With GGA-PBE, we obtain for KBa$_{4}$Sb$_{3}$O in I4/mcm (+2% [001] uniaxial strain) a strain-induced change in total energy of 1.799 meV atom⁻¹ and a uniaxial stress σ (positive in tension) of 0.795 GPa.
Calculations on In$_{4}$Al$_{2}$P$_{3}$Sb$_{3}$ in Cm (+1.2% [100] uniaxial strain) with PET-OMat-S (machine-learned potential) yield a strain-induced change in total energy of 0.813 meV atom⁻¹ and a uniaxial stress σ (positive in tension) of 0.741 GPa.
With PET-OMAD-S (machine-learned potential), we obtain for SrBiO3 in P21/c (+3% biaxial strain in the (001) plane) a strain-induced change in total energy of 18.71 meV atom⁻¹ and an average in-plane stress (σ$_{xx}$ + σ$_{yy}$)/2 (tensile > 0) of 6.326 GPa.
With PET-OMat-S (machine-learned potential), we obtain for Co2Ni2GeSi3 in Pm (+1.6% biaxial strain in the (001) plane) a strain-induced change in total energy of 5.048 meV atom⁻¹ and an average in-plane stress (σ$_{xx}$ + σ$_{yy}$)/2 (tensile > 0) of 4.056 GPa.
Calculations on SnSSe in P2$_{1}$/m (ε$_{biax}$ = -0.8% in the (100) plane) with PBE+D3(BJ) yield a strain-induced change in total energy of 1.300 meV atom⁻¹ and an average in-plane stress (σ$_{xx}$ + σ$_{yy}$)/2 (tensile > 0) of -1.074 GPa.
Calculations on the tantalum tungsten nitride TaW$_{2}$N$_{3}$ in P$\bar{6}$m2 (ε$_{biax}$ = -2% in the (0001) plane) with PET-OMAD-S (machine-learned potential) yield a strain-induced change in total energy of 14.82 meV atom⁻¹ and an average in-plane stress (σ$_{xx}$ + σ$_{yy}$)/2 (tensile > 0) of -12.09 GPa.
With HSE, we obtain for rock salt ZnO (ε$_{biax}$ = -0.5% in the (001) plane) (remark: doubtful: it includes the strain energy of another functional's geometry) a strain-induced change in total energy of 0.496 meV atom⁻¹.
With PET-MAD-S 1.6 (machine-learned potential), we obtain for ordered Sn$_{0.25}$Si$_{0.25}$Ge$_{0.5}$ in P$\bar{4}$m2 (-1% [100] uniaxial strain) a strain-induced change in total energy of 0.773 meV atom⁻¹ and a uniaxial stress σ (positive in tension) of -0.974 GPa.
Calculations on SiGe in Ama2 (+1.5% shear strain between [001] and [010]) with GGA-PBE yield a strain-induced change in total energy of 1.034 meV atom⁻¹ and a shear stress of 0.985 GPa.
Calculations on MgZn3O4 in P-4m2 (+4.5% uniaxial strain along [110], other dimensions held) with MACE-MPA-0 (machine-learned potential) yield a strain-induced change in total energy of 11.67 meV atom⁻¹ and a uniaxial stress σ (positive in tension) of 6.534 GPa.
Calculations on ordered Ta$_{0.5}$Nb$_{0.5}$N in Imm2 (ε$_{biax}$ = -1% in the (100) plane) with PET-OMAD-S (machine-learned potential) yield a strain-induced change in total energy of 4.272 meV atom⁻¹ and an average in-plane stress (σ$_{xx}$ + σ$_{yy}$)/2 (tensile > 0) of -6.660 GPa.
With GGA-PBE, we obtain for Zn2SeTe in P-4m2 (+2% uniaxial strain along [110], other dimensions held) a strain-induced change in total energy of 2.023 meV atom⁻¹ and a uniaxial stress σ (positive in tension) of 1.373 GPa.
With GGA-PBE, we obtain for SnSi7C8 in R3m (-1.5% uniaxial strain along [0001]) a strain-induced change in total energy of 3.911 meV atom⁻¹ and a uniaxial stress σ (positive in tension) of -7.436 GPa.
With GGA-PBEsol, we obtain for Ge$_{2}$Sb$_{2}$Se$_{2}$Te$_{3}$ in Cm (ε$_{biax}$ = -0.75% in the (100) plane) a strain-induced change in total energy of 1.257 meV atom⁻¹ and an average in-plane stress (σ$_{xx}$ + σ$_{yy}$)/2 (tensile > 0) of -0.877 GPa.
With CHGNet 0.3.0 (machine-learned potential), we obtain for WMo$_{2}$ intermetallic in Fmmm (+2% biaxial (100) strain at constant perpendicular cell length) a strain-induced change in total energy of 24.71 meV atom⁻¹ and an average in-plane stress (σ$_{xx}$ + σ$_{yy}$)/2 (tensile > 0) of 10.85 GPa.
Calculations on the titanium vanadium cobalt silicide TiVCo$_{2}$Si$_{2}$ in P2$_{1}$/m (ε$_{biax}$ = +2% in the (001) plane) with MACE-MPA-0 (machine-learned potential) yield a strain-induced change in total energy of 8.453 meV atom⁻¹ and an average in-plane stress (σ$_{xx}$ + σ$_{yy}$)/2 (tensile > 0) of 5.277 GPa.
With PBE+SOC, we obtain for the potassium mercury oxide K$_{2}$HgO$_{2}$ in I4/mmm (-0.5% [110] uniaxial strain) a strain-induced change in total energy of 0.103 meV atom⁻¹ and a uniaxial stress σ (positive in tension) of -0.309 GPa.
With GGA-PBE, we obtain for a sheet of WSe2 (+1% biaxial strain in its plane) a strain-induced change in total energy of 2.756 meV atom⁻¹ and a mean in-plane stress (σ$_{xx}$ + σ$_{yy}$)/2 (negative in compression) of 1.363 N/m.
Calculations on w-InN (+1.5% biaxial (0001) strain at constant perpendicular cell length) with PET-OMAD-S (machine-learned potential) yield a strain-induced change in total energy of 6.376 meV atom⁻¹ and an average in-plane stress (σ$_{xx}$ + σ$_{yy}$)/2 (tensile > 0) of 4.282 GPa.
With EAM (force field), we obtain for CoNi$_{4}$Al$_{5}$ intermetallic in P4/mmm (+1% [100] uniaxial strain) a strain-induced change in total energy of 0.334 meV atom⁻¹ and a uniaxial stress σ (positive in tension) of 0.932 GPa.
With optB88-vdW, we obtain for CuI in P4/nmm (+2% uniaxial strain along [110]) a strain-induced change in total energy of -0.248 meV atom⁻¹ and a uniaxial stress σ (positive in tension) of -0.134 GPa.
Calculations on the hafnium tungsten molybdenum nitride HfW$_{2}$MoN$_{4}$ in P$\bar{3}$m1 (ε$_{biax}$ = -1.5% in the (10$\bar{1}$0) plane) with MACE-MPA-0 (machine-learned potential) yield a strain-induced change in total energy of 9.193 meV atom⁻¹ and an average in-plane stress (σ$_{xx}$ + σ$_{yy}$)/2 (tensile > 0) of -9.244 GPa.
Calculations on ordered In$_{1.5}$Ga$_{0.5}$O$_{3}$ in R3 (ε$_{biax}$ = -3% in the (0001) plane) with PET-OMat-S (machine-learned potential) yield a strain-induced change in total energy of 22.81 meV atom⁻¹ and an average in-plane stress (σ$_{xx}$ + σ$_{yy}$)/2 (tensile > 0) of -9.960 GPa.
With GGA-PBE, we obtain for the calcium silver phosphide CaAgP in P$\bar{6}$2m (+1.5% [0001] uniaxial strain, lateral dimensions fixed) a strain-induced change in total energy of 1.509 meV atom⁻¹ and a uniaxial stress σ (positive in tension) of 1.800 GPa.
With GGA-PBE, we obtain for the hafnium zirconium tungsten phosphide HfZrW$_{2}$P$_{4}$ in Pmm2 (ε$_{biax}$ = -2.25% in the (010) plane) a strain-induced change in total energy of 16.17 meV atom⁻¹ and an average in-plane stress (σ$_{xx}$ + σ$_{yy}$)/2 (tensile > 0) of -7.153 GPa.
Calculations on the beryllium magnesium mercury sulfide BeMg$_{3}$Hg$_{3}$S$_{7}$ in R3m (ε$_{biax}$ = +1.5% in the (0001) plane) with PET-OMAD-S (machine-learned potential) yield a strain-induced change in total energy of 2.652 meV atom⁻¹ and an average in-plane stress (σ$_{xx}$ + σ$_{yy}$)/2 (tensile > 0) of 1.252 GPa.
Calculations on the magnesium mercury zinc oxide Mg$_{2}$HgZnO$_{4}$ in P4mm (shear strain of +2.4% between the [110] and [001] directions) with GGA-PBE yield a strain-induced change in total energy of 0.814 meV atom⁻¹ and a shear stress of 0.922 GPa.
Calculations on ordered Si$_{0.25}$Ge$_{0.75}$ in P$\bar{4}$m2 (ε$_{biax}$ = -2% in the (001) plane) with GGA-PBE (remark: doubtful: it includes the strain energy of another functional's geometry) yield a strain-induced change in total energy of 23.92 meV atom⁻¹.
With PBE+D3(BJ), we obtain for trigonal Te in P3$_{1}$21 (+2.4% biaxial (0001) strain at constant perpendicular cell length) a strain-induced change in total energy of 6.791 meV atom⁻¹ and an average in-plane stress (σ$_{xx}$ + σ$_{yy}$)/2 (tensile > 0) of 1.335 GPa.
With PET-MAD-S 1.6+D3(BJ) (machine-learned potential), we obtain for BiSbSeTe$_{2}$ in R3m (-2.4% [0001] uniaxial strain) a strain-induced change in total energy of 2.166 meV atom⁻¹ and a uniaxial stress σ (positive in tension) of -0.855 GPa.
With PBE+D3(BJ), we obtain for the tantalum molybdenum selenide TaMo$_{3}$Se$_{8}$ in Imm2 (ε$_{biax}$ = +1% in the (010) plane) a strain-induced change in total energy of 2.476 meV atom⁻¹ and an average in-plane stress (σ$_{xx}$ + σ$_{yy}$)/2 (tensile > 0) of 2.058 GPa.
With GGA-PBEsol, we obtain for ordered BaS$_{0.5}$Te$_{0.5}$ in R$\bar{3}$m (ε$_{biax}$ = +0.75% in the (0001) plane) a strain-induced change in total energy of 0.655 meV atom⁻¹ and an average in-plane stress (σ$_{xx}$ + σ$_{yy}$)/2 (tensile > 0) of 0.420 GPa.